Calculated properties

Task: estimate the HSE06 on r2SCAN geometries result for an In atom (bonded to 5 O; 3.76 Å from the defect) at an O vacancy (charge +2; the missing O was bonded to 1 In, 1 Ga and 1 Zn; nearest metals In at 1.7 Å, Zn at 2.1 Å, Zn at 3.0 Å, Ga at 3.1 Å and Ga at 3.4 Å) in a-InGaZnO$_4$ (remark: such values missed their lab check, which had only other elements; a learned potential made the glass; includes a lasting rearrangement of the glass).
Answer: ¹¹⁵In quadrupole coupling C_Q (eQV_zz/h) 211 MHz

Task: estimate the LAK on r2SCAN geometries result for an In atom (bonded to 5 O; to 6 O without the defect; 3.26 Å from the defect) at interstitial H (charge -1; as a hydroxyl; nearest metals Zn at 2.3 Å, Zn at 2.4 Å, Zn at 2.8 Å, Zn at 2.8 Å and In at 2.8 Å) in amorphous mixed oxide of indium, gallium and zinc in the atomic proportions 5:1:6 (remark: such values missed their lab check, which had only other elements; a learned potential made the glass; it may ionize in a larger cell; metals trap two of the electrons, and in HSE06 such forms are almost never as stable as charge +1; includes a lasting rearrangement of the glass).
Answer: ¹¹⁵In quadrupole coupling C_Q (eQV_zz/h) 286 MHz

Q: What does HSE06 on r2SCAN geometries give for an In atom (bonded to 6 O at 2.08 to 2.27 Å) in amorphous mixed oxide of indium, gallium and zinc in the atomic proportions 1:1:2 (defect-free, quenched sample 1) (remark: such values missed their lab check, which had only other elements; a learned potential made the glass)?
A: The ¹¹⁵In quadrupole coupling C_Q (eQV_zz/h) is -190 MHz.

Q: What does r²SCAN give for an In atom (bonded to 5 O; to 6 O without the defect; 2.77 Å from the defect) at an O vacancy (charge +2; the missing O was bonded to 3 In and 1 Ga; nearest metals In at 2.2 Å, Ga at 2.3 Å, In at 2.3 Å, In at 2.8 Å and Ga at 3.1 Å) in a-In-Ga-O (cation ratio In:Ga = 3:1) (remark: such values missed their lab check, which had only other elements; a learned potential made the glass)?
A: The ¹¹⁵In quadrupole coupling C_Q (eQV_zz/h) is -213 MHz and the asymmetry η$_Q$ of the quadrupole coupling tensor is 0.56.

Q: What does r²SCAN give for an In atom (bonded to 5 O; 3.37 Å from the defect) at an O vacancy holding one H (charge -1; as H on metal; the missing O was bonded to 3 Ga; nearest metals Ga at 2.1 Å, Ga at 2.2 Å, Ga at 2.3 Å, Ga at 3.1 Å and Ga at 3.7 Å) in amorphous In-Ga oxide (In:Ga = 1:5) (remark: such values missed their lab check, which had only other elements; a learned potential made the glass; metals trap two of the electrons, and in HSE06 such forms are almost never as stable as charge +1; includes a lasting rearrangement of the glass; the sign means little, as η is near 1)?
A: The ¹¹⁵In quadrupole coupling C_Q (eQV_zz/h) is 207 MHz and the asymmetry η$_Q$ of the quadrupole coupling tensor is 0.92.

Q: What does r²SCAN give for an In atom (bonded to 5 O and 1 H; to 6 O without the defect; 2.07 Å from the defect) at an O vacancy holding two H (charge +2; as one H on metal and a hydroxyl; the missing O was bonded to 3 In and 1 Zn; nearest metals Zn at 1.8 Å, In at 2.1 Å, In at 2.4 Å, In at 2.4 Å and Ga at 3.8 Å) in amorphous mixed oxide of indium, gallium and zinc in the atomic proportions 2:1:1 (remark: such values missed their lab check, which had only other elements; a learned potential made the glass)?
A: The ¹¹⁵In quadrupole coupling C_Q (eQV_zz/h) is 333 MHz and the asymmetry η$_Q$ of the quadrupole coupling tensor is 0.46.

Task: estimate the r2SCAN with semicore states result for an In atom (bonded to 6 O at 2.13 to 2.27 Å) in amorphous mixed oxide of indium, gallium and zinc in the atomic proportions 3:1:2 (defect-free, quenched sample 5) (remark: such values missed their lab check, which had only other elements; a learned potential made the glass).
Answer: ¹¹⁵In quadrupole coupling C_Q (eQV_zz/h) -103 MHz

Task: estimate the LAK on r2SCAN geometries result for an In atom (bonded to 4 O; to 5 O without the defect; 2.82 Å from the defect) at an O vacancy (charge 0; the missing O was bonded to 1 In, 1 Ga and 2 Zn; nearest metals Ga at 1.7 Å, Zn at 1.7 Å, Zn at 1.9 Å, In at 2.8 Å and Ga at 3.5 Å) in amorphous mixed oxide of indium, gallium and zinc in the atomic proportions 1:3:6 (remark: such values missed their lab check, which had only other elements; a learned potential made the glass).
Answer: ¹¹⁵In quadrupole coupling C_Q (eQV_zz/h) 284 MHz

Q: What does r²SCAN give for an In atom (bonded to 5 O; 3.51 Å from the defect) at an O vacancy holding one H (charge -1; as H on metal; the missing O was bonded to 4 In; nearest metals In at 2.1 Å, In at 2.3 Å, In at 2.3 Å, In at 2.6 Å and Ga at 3.1 Å) in a-In-Ga-O (cation ratio In:Ga = 1:1) (remark: such values missed their lab check, which had only other elements; a learned potential made the glass; it may ionize in a larger cell; metals trap two of the electrons, and in HSE06 such forms are almost never as stable as charge +1)?
A: The ¹¹⁵In quadrupole coupling C_Q (eQV_zz/h) is -185 MHz and the asymmetry η$_Q$ of the quadrupole coupling tensor is 0.52.

Task: estimate the r²SCAN result for an In atom (bonded to 6 O at 2.13 to 2.29 Å) in amorphous mixed oxide of indium, gallium and zinc in the atomic proportions 10:1:1 (defect-free, quenched sample 1) (remark: such values missed their lab check, which had only other elements; a learned potential made the glass).
Answer: ¹¹⁵In quadrupole coupling C_Q (eQV_zz/h) -219 MHz and asymmetry η$_Q$ of the quadrupole coupling tensor 0.80

Task: estimate the r2SCAN with semicore states result for an In atom (bonded to 6 O at 2.05 to 2.25 Å) in a-In$_2$O$_3$ (defect-free, quenched sample 4) (remark: such values missed their lab check, which had only other elements; a learned potential made the glass; the sign means little, as η is near 1).
Answer: ¹¹⁵In quadrupole coupling C_Q (eQV_zz/h) -169 MHz

Task: estimate the r2SCAN with semicore states result for an In atom (bonded to 5 O at 2.08 to 2.24 Å) (the lower in coupling of 2 such) in amorphous mixed oxide of indium, gallium and zinc in the atomic proportions 5:1:3 (defect-free, quenched sample 2) (remark: such values missed their lab check, which had only other elements; a learned potential made the glass; the sign means little, as η is near 1).
Answer: ¹¹⁵In quadrupole coupling C_Q (eQV_zz/h) -291 MHz

Q: What does r²SCAN give for an In atom (bonded to 6 O; 3.70 Å from the defect) at an O vacancy (charge 0; the missing O was bonded to 2 In and 2 Zn; nearest metals In at 1.7 Å, Zn at 2.2 Å, In at 2.4 Å, Zn at 2.6 Å and Zn at 3.3 Å) in amorphous In-Zn oxide (In:Zn = 2:1) (remark: such values missed their lab check, which had only other elements; a learned potential made the glass)?
A: The ¹¹⁵In quadrupole coupling C_Q (eQV_zz/h) is -201 MHz and the asymmetry η$_Q$ of the quadrupole coupling tensor is 0.41.

Task: estimate the r2SCAN with semicore states result for an In atom (bonded to 5 O at 2.09 to 2.19 Å) in amorphous mixed oxide of indium, gallium and zinc in the atomic proportions 1:3:2 (defect-free, quenched sample 3) (remark: such values missed their lab check, which had only other elements; a learned potential made the glass).
Answer: ¹¹⁵In quadrupole coupling C_Q (eQV_zz/h) 167 MHz

Q: What does LAK on r2SCAN geometries give for an In atom (bonded to 6 O; 2.89 Å from the defect) at interstitial H (charge -1; as H on metal; nearest metals Zn at 1.6 Å, In at 1.9 Å, Ga at 2.8 Å, In at 2.9 Å and In at 2.9 Å) in amorphous mixed oxide of indium, gallium and zinc in the atomic proportions 1:2:1 (remark: such values missed their lab check, which had only other elements; a learned potential made the glass; usually not the lowest form at this charge)?
A: The ¹¹⁵In quadrupole coupling C_Q (eQV_zz/h) is 290 MHz.

Task: estimate the HSE06 on r2SCAN geometries result for an In atom (bonded to 5 O at 2.03 to 2.30 Å) in amorphous mixed oxide of indium, gallium and zinc in the atomic proportions 3:1:1 (defect-free, quenched sample 4) (remark: such values missed their lab check, which had only other elements; a learned potential made the glass).
Answer: ¹¹⁵In quadrupole coupling C_Q (eQV_zz/h) -213 MHz

Task: estimate the r²SCAN result for an In atom (bonded to 5 O; to 6 O without the defect; 2.26 Å from the defect) at an O vacancy (charge 0; the missing O was bonded to 1 In and 2 Ga; nearest metals Ga at 1.5 Å, Ga at 1.5 Å, In at 2.3 Å, Ga at 2.7 Å and Ga at 3.5 Å) in amorphous mixed oxide of indium, gallium and zinc in the atomic proportions 2:3:1 (remark: such values missed their lab check, which had only other elements; a learned potential made the glass).
Answer: ¹¹⁵In quadrupole coupling C_Q (eQV_zz/h) 357 MHz and asymmetry η$_Q$ of the quadrupole coupling tensor 0.14

Task: estimate the LAK on r2SCAN geometries result for an In atom (bonded to 6 O; 3.79 Å from the defect) at an O vacancy (charge 0; the missing O was bonded to 3 In and 1 Ga; nearest metals Ga at 1.4 Å, In at 1.8 Å, In at 2.3 Å, In at 2.9 Å and Ga at 3.7 Å) in amorphous mixed oxide of indium, gallium and zinc in the atomic proportions 3:2:1 (remark: such values missed their lab check, which had only other elements; a learned potential made the glass; the structure isn't a minimum in HSE06).
Answer: ¹¹⁵In quadrupole coupling C_Q (eQV_zz/h) 97 MHz

Q: What does LAK on r2SCAN geometries give for an In atom (bonded to 6 O at 2.16 to 2.30 Å) in amorphous mixed oxide of indium, gallium and zinc in the atomic proportions 2:2:1 (defect-free, quenched sample 5) (remark: such values missed their lab check, which had only other elements; a learned potential made the glass)?
A: The ¹¹⁵In quadrupole coupling C_Q (eQV_zz/h) is -131 MHz.